Computed values

When the surface step CH3OH* + Br* → CH3O* + HBr* on an Mo(110) slab carrying 5.3 preadsorbed Br atoms per nm² (surface cell area 1.12 nm²) is calculated with optB88-vdW//rev-vdW-DF2 (remark: not checked against measurements; the layer rearranges into a higher form than its reference, and a lower one may exist), the reaction energy for separately adsorbed reactants and products is 0.71 eV.
When the reaction H2S(g) → S(surface) + H2(g) on initially bare Ni(100), after adsorbing 8.3 S per nm² (0.96 nm² cell) is calculated with rev-vdW-DF2//r2SCAN+rVV10 (remark: r2SCAN+rVV10 missed its lab check; its electronic state is in doubt), the avg. reaction energy, zero to current coverage is -2.37 eV.
When Ge–Ge bond cleavage by water in the Ge cluster model Ge(GeH3)2(OH)-GeH3 in the aqueous phase (in neat water with 3 additional explicit waters, direct route without adduct formation) is calculated with r2SCAN-D4/SMD//B3LYP-D4 (remark: this method missed its lab check; in ωB97M-V/SMD it lies below a neighboring minimum, so is no barrier from that side), the relative Gibbs energy of TS2 (hydrogen transfer, 25 °C, separated reactants as zero) is 109.8 kJ mol⁻¹.
We ran HSE06 (relaxed in HSE06) on N on O's site in amorphous In-Ga oxide (In:Ga = 1:1) (at an O site originally bonded to Ga at 1.84 Å, Ga at 1.86 Å, In at 2.08 Å) (remark: a learned potential made the glass; not checked against measurements, and a related check on crystals missed; one site in one model) and found that its donor ionization energy (+1/0) is 0.42 eV, its (0/−1) acceptor level below the conduction band is 0.48 eV, its (+1/−1) transition level above the valence band is 2.21 eV, its (+1/0) donor level above the valence band is 2.24 eV and its acceptor ionization energy (0/−1) is 2.18 eV.
When the aqueous reaction HF + SiH2F(GeH3) → SiH2F2 + GeH4 (undissociated molecules at 1 mol/L in pure water, no explicit solvent) is calculated with PBE0-D3(BJ)/SMD//B3LYP-D4 (remark: checked against only a few measurements; the continuum hydrates HF too weakly), the Gibbs free energy change for the reaction at 25 °C is -113.3 kJ mol⁻¹.
We ran PBEsol on HSE06 geometries on the point defect V(Hf) in hafnon (hafnium silicate) (charge -1, spin 1/2, about C1 symmetry, nucleus: Si with 4 O at 1.58 to 1.66 Å, 3.24 Å from the atom with the most spin) (remark: this charge is never the stable one) and found that its Voronoi spin population of the atom is -0.001 electrons.
When Ce-doped polar orthorhombic Hf0.5Zr0.5O2 (Pca2₁) with Ce on 6.25% of cation sites (εxx = εyy = +1% referred to the polar phase's (001) plane, this phase's own lowest-energy orientation, one SQS realization, Hf15Zr15Ce2O64) is calculated with r2SCAN+rVV10, the volume per cation site is 34.32 Å^3 and the (σxx + σyy)/2 with z along the plane normal, tensile positive is 2.8 GPa.
When Al diffusion via vacancies in titanium disilicide (No. 70) (on the Si sublattice, in a pair with one Si vacancy, cell setting with a < b < c) is calculated with r2SCAN meta-GGA (remark: not checked against measurements; activation energies built on it missed their lab check), the 3D migration barrier is 0.75 eV and the highest saddle-point energy for solute jumps, relative to the most stable solute–vacancy pair is 0.56 eV.
We ran GGA-PBEsol on the Σ77 (8-23)[11-2] symmetric tilt grain boundary in fcc Cu (remark: the same calculation in r2SCAN missed its lab check) and found that its grain boundary energy is 0.846 J m⁻².
We ran B3LYP-D4/C-PCM with no outer waters on aqueous-phase [Al(C6H5O2)(H2O)4]2+ (octahedral, singlet, ligand bound by 1 phenolic O and 1 phenolic OH, protonated at coordinated phenolic O; ligand, in any protonation state: catecholate) and found that its O–H bond length of the H with the most positive partial charge is 0.973 Å, its zero-point vibrational energy is 527.9 kJ mol⁻¹ and its coordination number of aluminum is 6.
When Nb on Mo's site in α-MoSi2 (I4/mmm) is calculated with RPBE (remark: not checked against measurements), the minimum principal component of the elastic dipole tensor (positive = expansive) is 2.7 eV, the intermediate eigenvalue of the elastic dipole tensor (positive for lattice expansion) is 2.7 eV and the maximum eigenvalue of the elastic dipole tensor Pij (positive = expansive) is 7.4 eV.
When an N atom (bonded to 1 Al at 1.90 Å and 3 Ga at 1.92 to 1.99 Å; 2.3 Å from the defect's centre; 6.2 Å into the Al0.25Ga0.75N from the interface at the Ga face (0001) of GaN) at interstitial H (charge -1; 4.8 Å into the Al0.25Ga0.75N from the interface at the Ga face (0001) of GaN) in a stack of pseudomorphic Al0.25Ga0.75N/GaN(0001) is calculated with HSE06 hybrid DFT (remark: one small model of the interface; the alloy is an ordered stand-in), the ground-state intrinsic atomic orbital charge q_IAO of N is -0.90 e.
We ran optB88-vdW//rev-vdW-DF2 on HCHO adsorbed on Rh(211) (remark: the same calculation in rev-vdW-DF2 missed its lab check) and found that its ΔE_ads (negative for stable adsorption) is -1.42 eV and its formation energy (gas-phase references: CH4, H2O, H2) is 0.84 eV.
When the aqueous oxidation of the Si-Si bond of SiHF-Si on an edge of a ten-atom cage cut from silicon and capped with H, as on a (100) face (a cluster model of silicon) by peracetic acid (3 more waters included explicitly, 1 mol dm⁻³ etchant, oxidation proceeds stepwise) is calculated with ωB97M-V/C-PCM//B3LYP-D4 (remark: this method missed its lab check; a structure keeps a stray imaginary mode), the Δ‡G at 25 °C (greatest increase from the reactants or any preceding local minimum) is 86.8 kJ mol⁻¹ and the log10 of the reaction rate per bond in 1/s from the Eyring equation at 25 °C with 1 M etchant is -2.4.
When MoOCl4 adsorbed on bare RuAl(110) (coverage 1.00 per nm², reacted: split into MoOCl3 (on Al and Ru) and Cl (on Al and Ru), 1 Mo-Cl bond opened) is calculated with rev-vdW-DF2 (remark: the same calculation in r2SCAN+rVV10 missed its lab check; other products may be lower), the reactive chemisorption energy, gas-phase reference (negative = exothermic) is -4.67 eV.
We ran RPBE//rev-vdW-DF2 on the bimolecular surface reaction of WO2Cl2 and AlH3 adsorbates to AlH3Cl and WO2Cl adsorbates on the (110) face of tungsten (remark: a pose with a barely broken bond is lower) and found that its transition-state energy relative to the separately adsorbed reactants is 1.18 eV.